DFT results

crystal, space group, method, result
K2LiAl3F12, R-3m, r2SCAN meta-GGA, bulk modulus K 54 GPa
CsV2F6, Imma, HSE06 hybrid DFT, calculated band-gap energy 0.0 eV
ordered Cd0.5Zn0.5S, P-4m2, r²SCAN+rVV10, first-step O2 uptake by mass 26.5 %
Gd3Nb2B10, P6/mmm, DFT (PBE), net spin moment 0.0 Bohr magnetons per atom